Simulation summary

Q: What does r²SCAN ΔSCF on r²SCAN+rVV10 geometries give for a surface Mo atom (bonded to 10 Mo, and to S of the adsorbate; level with the adsorbate-free surface's top heavy atom; one of 2 alike) beside reacted BuSH (split into C4H9S (on Mo) and H (on Mo)) on clean Mo(110) (areal coverage of 0.89 per square nanometer) (remark: its lab check passed, but had no case like this; other products may be lower)?
A: The binding energy Eb of the molybdenum 3d5/2 level with respect to the Fermi energy after calibration to one experimental line is 227.72 eV, the Mo 3d5/2 chemical shift referenced to the substrate's own Mo 3d5/2 line is -0.18 eV, the initial-state term of ΔEB(Mo 3d5/2) relative to the substrate line is -0.06 eV and the ΔBE_final(Mo 3d5/2) vs. substrate peak is -0.12 eV.